Relaxed structures from a DFT study of NH2NH adsorbed on Rh(211) precovered with 5.6 Cl per nm²

They can include metastable forms and reference structures, such as a clean host or a free molecule. Learned potentials proposed many of the starting structures, and made any amorphous part.

A slab (Cl6H3N2Rh72), relaxed in rev-vdW-DF2 with the first 36 atoms held:
83
Lattice="10.4379 0 0 -2.0876 10.227 0 0 0 25" pbc="T T F"
Rh 9.394 0.852 6
Rh 7.307 2.557 6
Rh 5.219 4.261 6
Rh 3.131 5.966 6
Rh 1.044 7.67 6
Rh -1.044 9.375 6
Rh 3.479 0 6.778
Rh 1.392 1.704 6.778
Rh -0.696 3.409 6.778
Rh 7.654 5.114 6.778
Rh 5.567 6.818 6.778
Rh 3.479 8.523 6.778
Rh 5.915 0.852 7.556
Rh 3.827 2.557 7.556
Rh 1.74 4.261 7.556
Rh -0.348 5.966 7.556
Rh 8.002 7.67 7.556
Rh 5.915 9.375 7.556
Rh 0 0 8.334
Rh 8.35 1.704 8.334
Rh 6.263 3.409 8.334
Rh 4.175 5.114 8.334
Rh 2.088 6.818 8.334
Rh 0 8.523 8.334
Rh 2.436 0.852 9.112
Rh 0.348 2.557 9.112
Rh 8.698 4.261 9.112
Rh 6.611 5.966 9.112
Rh 4.523 7.67 9.112
Rh 2.436 9.375 9.112
Rh 6.959 0 9.89
Rh 4.871 1.704 9.89
Rh 2.783 3.409 9.89
Rh 0.696 5.114 9.89
Rh -1.392 6.818 9.89
Rh 6.959 8.523 9.89
Rh 9.387 0.839 10.645
Rh 7.299 2.553 10.637
Rh 5.215 4.248 10.643
Rh 3.119 5.955 10.641
Rh 1.04 7.663 10.645
Rh -1.054 9.368 10.644
Rh 1.376 1.693 11.439
Rh 9.734 3.394 11.402
Rh 5.551 6.799 11.4
Rh 3.474 8.505 11.444
Rh 1.377 10.204 11.448
Rh 7.641 5.101 11.462
Rh 5.917 0.862 12.202
Rh 3.833 2.535 12.217
Rh 1.742 4.258 12.211
Rh -0.343 5.972 12.188
Rh 7.997 7.674 12.211
Rh 5.905 9.386 12.208
Rh 8.337 1.706 12.972
Rh 6.262 3.4 13.005
Rh 4.172 5.096 12.973
Rh 2.086 6.8 13.012
Rh -0.006 8.522 12.989
Rh 8.331 10.217 12.998
Rh 0.344 2.541 13.698
Rh 8.658 4.245 13.726
Rh 6.629 5.942 13.716
Rh 4.491 7.629 13.706
Rh 2.419 9.328 13.719
Rh 2.386 0.829 13.753
Rh 6.964 0.05 14.53
Rh 2.791 3.464 14.455
Rh 0.781 5.164 14.491
Rh -1.376 6.882 14.467
Rh 7.039 8.549 14.482
Rh 4.893 1.713 14.55
Cl 9.728 3.365 15.706
Cl 5.541 6.741 15.725
N 2.504 9.397 15.833
N 5.488 0.293 15.908
Cl 1.785 0.451 15.971
Cl 4.27 3.297 16.25
Cl 0.202 6.736 16.202
H 1.557 9.638 16.206
Cl 6.599 10.141 16.167
H 2.903 8.56 16.281
H 5.702 0.554 16.882

A slab (Cl6H3N2Rh72), relaxed in rev-vdW-DF2 with the first 36 atoms held:
83
Lattice="10.4379 0 0 -2.0876 10.227 0 0 0 25" pbc="T T F"
Rh 9.394 0.852 6
Rh 7.307 2.557 6
Rh 5.219 4.261 6
Rh 3.131 5.966 6
Rh 1.044 7.67 6
Rh -1.044 9.375 6
Rh 3.479 0 6.778
Rh 1.392 1.704 6.778
Rh -0.696 3.409 6.778
Rh 7.654 5.114 6.778
Rh 5.567 6.818 6.778
Rh 3.479 8.523 6.778
Rh 5.915 0.852 7.556
Rh 3.827 2.557 7.556
Rh 1.74 4.261 7.556
Rh -0.348 5.966 7.556
Rh 8.002 7.67 7.556
Rh 5.915 9.375 7.556
Rh 0 0 8.334
Rh 8.35 1.704 8.334
Rh 6.263 3.409 8.334
Rh 4.175 5.114 8.334
Rh 2.088 6.818 8.334
Rh 0 8.523 8.334
Rh 2.436 0.852 9.112
Rh 0.348 2.557 9.112
Rh 8.698 4.261 9.112
Rh 6.611 5.966 9.112
Rh 4.523 7.67 9.112
Rh 2.436 9.375 9.112
Rh 6.959 0 9.89
Rh 4.871 1.704 9.89
Rh 2.783 3.409 9.89
Rh 0.696 5.114 9.89
Rh -1.392 6.818 9.89
Rh 6.959 8.523 9.89
Rh 9.39 0.84 10.636
Rh 7.3 2.554 10.631
Rh 5.219 4.251 10.633
Rh 3.119 5.956 10.634
Rh 1.031 7.659 10.652
Rh -1.043 9.356 10.674
Rh 9.725 3.389 11.403
Rh 5.552 6.796 11.408
Rh 3.476 8.499 11.437
Rh 1.379 10.215 11.385
Rh 1.369 1.691 11.454
Rh 7.64 5.101 11.456
Rh 5.903 0.839 12.197
Rh 3.806 2.56 12.205
Rh 1.748 4.248 12.219
Rh -0.351 5.966 12.206
Rh 7.996 7.688 12.221
Rh 5.927 9.358 12.215
Rh 10.423 0.004 13.008
Rh 8.33 1.69 12.969
Rh 6.261 3.401 12.988
Rh 4.172 5.1 12.968
Rh 2.09 6.782 12.978
Rh 0.018 8.535 13.135
Rh 2.405 0.907 13.749
Rh 0.319 2.513 13.725
Rh 8.652 4.237 13.702
Rh 6.576 5.921 13.724
Rh 4.488 7.635 13.72
Rh 2.449 9.377 13.737
Rh 6.9 0.042 14.444
Rh 4.937 1.717 14.424
Rh 9.032 6.75 14.438
Rh 0.663 5.188 14.467
Rh 2.853 3.452 14.565
Rh 7.043 8.628 14.575
N 0.918 8.855 14.985
N 0.297 10.024 15.55
H 0.953 8.064 15.647
Cl 9.64 3.365 15.712
Cl 5.382 6.601 15.688
H -0.632 9.771 15.931
Cl 2.247 5.221 16.156
H 2.98 0.241 16.269
Cl 6.181 10.184 16.276
Cl 4.079 2.436 16.46
Cl 8.559 7.805 16.452

A slab (Cl6H3N2Rh72), relaxed in rev-vdW-DF2 with the first 36 atoms held:
83
Lattice="10.4379 0 0 -2.0876 10.227 0 0 0 25" pbc="T T F"
Rh 9.394 0.852 6
Rh 7.307 2.557 6
Rh 5.219 4.261 6
Rh 3.131 5.966 6
Rh 1.044 7.67 6
Rh -1.044 9.375 6
Rh 3.479 0 6.778
Rh 1.392 1.704 6.778
Rh -0.696 3.409 6.778
Rh 7.654 5.114 6.778
Rh 5.567 6.818 6.778
Rh 3.479 8.523 6.778
Rh 5.915 0.852 7.556
Rh 3.827 2.557 7.556
Rh 1.74 4.261 7.556
Rh -0.348 5.966 7.556
Rh 8.002 7.67 7.556
Rh 5.915 9.375 7.556
Rh 0 0 8.334
Rh 8.35 1.704 8.334
Rh 6.263 3.409 8.334
Rh 4.175 5.114 8.334
Rh 2.088 6.818 8.334
Rh 0 8.523 8.334
Rh 2.436 0.852 9.112
Rh 0.348 2.557 9.112
Rh 8.698 4.261 9.112
Rh 6.611 5.966 9.112
Rh 4.523 7.67 9.112
Rh 2.436 9.375 9.112
Rh 6.959 0 9.89
Rh 4.871 1.704 9.89
Rh 2.783 3.409 9.89
Rh 0.696 5.114 9.89
Rh -1.392 6.818 9.89
Rh 6.959 8.523 9.89
Rh 9.382 0.843 10.638
Rh 7.307 2.548 10.626
Rh 1.037 7.664 10.634
Rh -1.05 9.364 10.636
Rh 5.195 4.256 10.654
Rh 3.13 5.94 10.661
Rh 1.375 1.682 11.403
Rh 7.637 5.092 11.403
Rh 3.464 8.496 11.4
Rh 9.733 3.399 11.46
Rh 5.546 6.789 11.477
Rh 1.38 10.21 11.456
Rh 5.919 0.85 12.179
Rh 3.841 2.549 12.195
Rh 1.731 4.269 12.192
Rh -0.369 5.979 12.212
Rh 8.02 7.664 12.206
Rh 5.912 9.381 12.201
Rh 10.432 -0.001 12.967
Rh 8.329 1.692 12.996
Rh 6.258 3.404 12.957
Rh 2.086 6.808 12.977
Rh 0 8.515 12.992
Rh 4.192 5.139 13.208
Rh 2.434 0.807 13.718
Rh 0.306 2.543 13.713
Rh 8.675 4.206 13.733
Rh 6.639 5.974 13.729
Rh 4.537 7.689 13.718
Rh 2.38 9.345 13.72
Rh 4.861 1.692 14.438
Rh 0.718 5.088 14.426
Rh 6.953 8.597 14.443
Rh 7.057 0.068 14.483
Rh 2.763 3.385 14.494
Rh -1.266 6.967 14.577
N 4.15 4.637 15.251
H 5.063 4.192 15.44
Cl 7.477 4.919 15.737
Cl 3.449 8.505 15.735
Cl 1.431 1.765 15.751
Cl 6.374 1.57 16.216
H 3.023 5.995 16.198
N 3.845 5.403 16.342
Cl 0.387 6.308 16.338
Cl 8.253 8.477 16.314
H 4.653 5.91 16.718

A slab (Cl6H3N2Rh72), relaxed in rev-vdW-DF2 with the first 36 atoms held:
83
Lattice="10.4379 0 0 -2.0876 10.227 0 0 0 25" pbc="T T F"
Rh 9.394 0.852 6
Rh 7.307 2.557 6
Rh 5.219 4.261 6
Rh 3.131 5.966 6
Rh 1.044 7.67 6
Rh -1.044 9.375 6
Rh 3.479 0 6.778
Rh 1.392 1.704 6.778
Rh -0.696 3.409 6.778
Rh 7.654 5.114 6.778
Rh 5.567 6.818 6.778
Rh 3.479 8.523 6.778
Rh 5.915 0.852 7.556
Rh 3.827 2.557 7.556
Rh 1.74 4.261 7.556
Rh -0.348 5.966 7.556
Rh 8.002 7.67 7.556
Rh 5.915 9.375 7.556
Rh 0 0 8.334
Rh 8.35 1.704 8.334
Rh 6.263 3.409 8.334
Rh 4.175 5.114 8.334
Rh 2.088 6.818 8.334
Rh 0 8.523 8.334
Rh 2.436 0.852 9.112
Rh 0.348 2.557 9.112
Rh 8.698 4.261 9.112
Rh 6.611 5.966 9.112
Rh 4.523 7.67 9.112
Rh 2.436 9.375 9.112
Rh 6.959 0 9.89
Rh 4.871 1.704 9.89
Rh 2.783 3.409 9.89
Rh 0.696 5.114 9.89
Rh -1.392 6.818 9.89
Rh 6.959 8.523 9.89
Rh 9.383 0.835 10.645
Rh 7.297 2.55 10.636
Rh 5.215 4.249 10.645
Rh 3.121 5.954 10.641
Rh 1.035 7.663 10.647
Rh -1.052 9.367 10.646
Rh 1.373 1.691 11.441
Rh 9.733 3.396 11.4
Rh 7.644 5.094 11.449
Rh 5.561 6.792 11.411
Rh 3.463 8.517 11.408
Rh 1.377 10.21 11.444
Rh 5.916 0.859 12.198
Rh 3.833 2.538 12.215
Rh 1.747 4.261 12.207
Rh -0.346 5.979 12.198
Rh 8.004 7.682 12.206
Rh 5.911 9.385 12.217
Rh 8.336 1.7 12.973
Rh 6.261 3.399 13.001
Rh 4.179 5.115 12.997
Rh 2.096 6.8 13.011
Rh -0.009 8.513 12.991
Rh 8.327 10.225 12.991
Rh 2.386 0.831 13.748
Rh 0.353 2.547 13.696
Rh 8.665 4.224 13.703
Rh 6.601 5.956 13.719
Rh 4.495 7.637 13.661
Rh 2.416 9.322 13.711
Rh 6.943 0.016 14.535
Rh 4.895 1.711 14.542
Rh 2.802 3.469 14.456
Rh 0.799 5.151 14.491
Rh -1.383 6.865 14.492
Rh 6.955 8.509 14.493
Cl -0.691 3.394 15.708
N 2.476 9.397 15.825
N 5.468 0.283 15.904
Cl 1.763 0.458 15.961
Cl 7.071 6.498 16.019
Cl 0.356 6.788 16.149
Cl 4.304 3.316 16.237
H 1.527 9.646 16.187
Cl 6.58 10.159 16.151
H 2.855 8.556 16.282
H 5.684 0.544 16.878
